Simulation summary

- SrLaYF8 in C2: vdW-DF-cx formation energy -4.29 eV/atom
- SnCaF$_{4}$ in P4/mmm: RPA@r²SCAN formation energy -3.16 eV/atom